First-principles data

monoclinic hafnia (P2₁/c), complex formed by a tantalum atom occupying a hafnium lattice site and a nitrogen atom occupying an oxygen lattice site, charge -1, spin 1/2, on the O site with 4 Hf at a mean 2.20 Å, about C1 symmetry, nucleus: Hf with 6 O at 2.06 to 2.26 Å and 1 N at 2.11 Å, 3.48 Å from the atom with the most spin
functional: PBEsol on HSE06 geometries
remark: hardly checked against measurements for such a metal; the isotropic part lacks core polarization
isotropic hyperfine coupling constant of ¹⁷⁷Hf: 16.1 MHz
axial part (A∥ − A_iso)/2 of the ¹⁷⁷Hf hyperfine tensor: -0.61 MHz